{"compound": "baddeleyite (ZrO₂)", "system": "Fᵢ-N_O", "method": "HSE06", "remark": "N_O–F_i(0) can rearrange into a lower defect; N_O–F_i can rearrange into a lower defect", "transition level ε(0/−2) measured from the VBM [eV]": 2.46, "transition level ε(0/−2) measured down from the CBM [eV]": 2.74}
{"compound": "Bi₃SbO₇", "space_group": "P1̄", "system": "Biᵢ", "method": "r2SCAN with HSE06 band edges", "transition level ε(+3/+1) measured from the VBM [eV]": 2.38, "transition level ε(+3/+1) measured down from the CBM [eV]": 1.15}
{"compound": "scheelite-type CaWO₄", "system": "Oᵢ", "method": "r2SCAN with HSE06 band edges", "remark": "further charges may be stable", "transition level ε(+1/0) measured from the VBM [eV]": 1.12, "transition level ε(+1/0) measured down from the CBM [eV]": 4.56, "transition level ε(−1/−2) measured from the VBM [eV]": 3.20, "transition level ε(−1/−2) measured down from the CBM [eV]": 2.49}
{"compound": "beta-Lu₂Si₂O₇", "system": "As_Si", "method": "HSE06", "transition level ε(+1/−1) measured from the VBM [eV]": 3.96, "transition level ε(+1/−1) measured down from the CBM [eV]": 2.57, "transition level ε(−1/−3) measured from the VBM [eV]": 6.17, "transition level ε(−1/−3) measured down from the CBM [eV]": 0.37}
{"compound": "delafossite YCuO₂", "space_group": "R3̄m", "system": "Dy_Y", "method": "r2SCAN with HSE06 band edges", "remark": "4f levels left out", "transition level ε(0/−2) measured from the VBM [eV]": 3.34, "transition level ε(0/−2) measured down from the CBM [eV]": 0.58}
{"compound": "Ge", "system": "S_Ge-Ga_Ge", "method": "HSE06", "transition level ε(+1/0) measured from the VBM [eV]": 0.57, "transition level ε(+1/0) measured down from the CBM [eV]": 0.18, "transition level ε(0/−1) measured from the VBM [eV]": 0.66, "transition level ε(0/−1) measured down from the CBM [eV]": 0.09}
{"compound": "ekanite (Ca₂ThSi₈O₂₀)", "system": "V_Ca", "method": "r2SCAN with HSE06 band edges", "remark": "further charges may be stable", "transition level ε(−1/−2) measured from the VBM [eV]": 2.76, "transition level ε(−1/−2) measured down from the CBM [eV]": 4.03}
{"compound": "Cu2ZnSiS4", "space_group": "Pmn21", "system": "Al on Si's site", "method": "r2SCAN with HSE06 band edges", "transition level ε(0/−1) measured from the VBM [eV]": 0.16, "transition level ε(0/−1) measured down from the CBM [eV]": 2.51}
{"compound": "Rb2YScTe4", "space_group": "P2/m", "system": "N on Te's site, site 2m at 0.24 0 0.7", "method": "r2SCAN+rVV10 with HSE06 band edges", "transition level ε(0/−1) measured from the VBM [eV]": 0.04, "transition level ε(0/−1) measured down from the CBM [eV]": 1.72}
{"compound": "ZnAlSbTe", "space_group": "R3m", "system": "Si_Al", "method": "r2SCAN+rVV10 with HSE06 band edges", "transition level ε(+1/0) measured from the VBM [eV]": 1.57, "transition level ε(+1/0) measured down from the CBM [eV]": 0.47, "transition level ε(0/−1) measured from the VBM [eV]": 1.58, "transition level ε(0/−1) measured down from the CBM [eV]": 0.47}
{"compound": "bixbyite In₂O₃", "space_group": "Ia3̄", "system": "Mg_In-Hf_In", "method": "r²SCAN", "transition level ε(+1/0) measured from the VBM [eV]": -0.06}
{"compound": "GaAl₂P₃", "space_group": "Cc", "system": "Si_Al, 4a site at (0.5, 0.08, 0.5)", "method": "DD-RSH-CAM", "transition level ε(+1/0) measured from the VBM [eV]": 2.39, "transition level ε(+1/0) measured down from the CBM [eV]": 0.05}